Relaxed structures from a DFT study of Ca on Ga's site next to Fe on Ga's site in GaN (P63mc)

They can include metastable forms, forms that only their symmetry keeps from distorting, and reference structures, such as a clean host or a free molecule. Many lattices were held, and may come from another functional. Learned potentials proposed many of the starting structures, and made any amorphous part.

A supercell with the defect (1 Ca, 1 Fe, 76 Ga and 78 N atoms, charge -1, net moment 5 μB), relaxed in HSE06:
156
Lattice="11.1438 -2.7574 5.1846 -1.592 -8.2721 10.3692 6.3679 -5.5148 -10.3692" pbc="T T T"
N 7.96 -6.703 -8.502
Ga 6.361 -7.401 -7.79
N 6.363 -7.357 -5.827
N 9.547 -7.36 -5.824
N 12.72 -7.355 -5.826
N 4.768 -4.595 -5.826
Ga 6.367 -9.189 -5.193
Ga 4.779 -6.432 -5.191
Ga 7.955 -6.438 -5.155
Ga 11.13 -6.432 -5.19
N 6.373 -9.191 -3.244
N 9.559 -9.195 -3.236
N 12.73 -9.195 -3.231
N 15.915 -9.191 -3.232
N 7.951 -6.46 -3.197
N 4.777 -6.434 -3.231
N 11.119 -6.432 -3.231
N 3.181 -3.68 -3.237
N 6.343 -3.666 -3.195
Ga 4.786 -10.101 -2.604
Ga 7.963 -10.103 -2.604
Ga 11.143 -10.117 -2.593
Ga 14.326 -10.111 -2.596
Ga 6.361 -7.361 -2.581
Ga 9.543 -7.36 -2.583
Ga 12.699 -7.356 -2.592
Ga 15.856 -7.335 -2.605
Ga 4.768 -4.598 -2.582
Ga 7.954 -4.6 -2.619
N 4.774 -10.057 -0.668
N 7.967 -10.087 -0.664
N 3.21 -1.86 -0.664
N 6.397 -12.881 -0.591
N 11.146 -10.112 -0.638
N 14.327 -10.11 -0.641
N 6.369 -7.351 -0.629
N 12.729 -7.356 -0.638
N 3.177 -7.34 -0.64
N 9.557 -7.35 -0.633
N 4.778 -4.605 -0.632
N 7.96 -4.596 -0.648
N 11.151 -4.595 -0.63
Ga 11.156 -11.952 0.004
Fe 4.726 -11.922 -0.036
Ga 8.016 -11.925 -0.016
Ga 14.331 -11.948 -0.004
Ga 3.181 -9.179 0.006
Ga 6.374 -9.193 0.001
Ga 9.556 -9.187 0.006
Ga 12.736 -9.192 0.001
Ga 4.776 -6.44 0.005
Ga 7.961 -6.43 -0.005
Ga 11.145 -6.433 0.003
Ga 14.323 -6.436 -0.005
Ga 3.19 -3.684 0.006
Ga 6.371 -3.679 -0.007
Ga 9.548 -3.68 -0.013
Ga 1.6 -0.976 -0.016
N 4.513 -11.801 1.838
N 14.344 -11.943 1.945
N 8.199 -11.817 1.867
N 9.55 -3.681 1.939
N 9.551 -14.706 1.954
N 11.21 -11.945 1.954
N 6.373 -9.201 1.956
N 12.745 -9.184 1.953
N 3.147 -9.138 1.956
N 9.589 -9.14 1.954
N 1.577 -6.426 1.952
N 4.785 -6.449 1.958
N 7.962 -6.431 1.953
N 11.155 -6.42 1.951
N 3.212 -3.732 1.955
N 6.375 -3.678 1.951
Ca 6.353 -12.856 2.519
Ga 12.767 -12.869 2.598
Ga 9.603 -12.848 2.583
Ga 4.731 -10.07 2.581
Ga 8.009 -10.085 2.583
Ga 11.152 -10.107 2.586
Ga 14.331 -10.108 2.591
Ga 6.376 -7.365 2.59
Ga 3.17 -7.325 2.596
Ga 9.565 -7.328 2.595
Ga 12.736 -7.348 2.593
Ga 1.587 -4.592 2.586
Ga 4.796 -4.616 2.592
Ga 7.962 -4.595 2.591
Ga 11.144 -4.588 2.581
Ga 3.189 -1.889 2.582
Ga 6.365 -1.837 2.589
N 14.277 -15.649 4.515
N 9.557 -12.866 4.548
N 1.59 -10.11 4.544
N 4.771 -10.108 4.543
N 7.964 -10.11 4.547
N 11.143 -10.109 4.545
N 6.369 -7.36 4.545
N 9.549 -7.353 4.547
N 12.733 -7.347 4.547
N 1.592 -4.596 4.544
N 4.781 -4.601 4.546
N 7.953 -4.603 4.546
N 11.125 -4.605 4.521
N 12.741 -12.867 4.552
N 3.18 -7.345 4.55
N 6.364 -12.868 4.764
Ga 12.72 -14.708 5.187
Ga 7.96 -11.95 5.217
Ga 4.77 -11.948 5.216
Ga 11.145 -11.948 5.184
Ga 3.184 -9.19 5.176
Ga 6.368 -9.202 5.179
Ga 9.549 -9.193 5.184
Ga 12.73 -9.185 5.184
Ga 1.588 -6.431 5.19
Ga 4.78 -6.437 5.181
Ga 7.957 -6.439 5.184
Ga 11.138 -6.433 5.188
Ga 3.188 -3.678 5.179
Ga 6.367 -3.676 5.183
Ga 9.549 -3.68 5.18
N 12.664 -14.702 7.137
N 11.136 -11.944 7.139
N 3.185 -9.19 7.126
N 6.365 -9.196 7.139
N 9.54 -9.205 7.139
N 11.11 -6.484 7.138
N 1.591 -6.433 7.144
N 4.779 -6.436 7.131
N 7.953 -6.438 7.139
N 7.972 -11.942 7.177
Ga 9.553 -12.869 7.786
Ga 12.726 -12.864 7.769
Ga 1.601 -10.115 7.766
Ga 4.77 -10.106 7.787
Ga 7.955 -10.113 7.789
Ga 11.137 -10.11 7.776
Ga 0.009 -7.353 7.814
Ga 3.19 -7.357 7.765
Ga 6.365 -7.357 7.773
Ga 9.534 -7.376 7.78
N 4.781 -10.109 9.738
N 7.962 -10.106 9.742
N 11.144 -10.109 9.732
N 3.217 -7.364 9.704
N 6.378 -7.354 9.724
N 9.551 -7.36 9.735
Ga 11.147 -11.944 10.375
Ga 3.184 -9.19 10.368
Ga 6.368 -9.188 10.37
Ga 9.555 -9.195 10.382
N 11.15 -11.941 12.329
N 6.368 -9.189 12.319
N 9.558 -9.196 12.337
Ga 7.95 -10.119 12.947
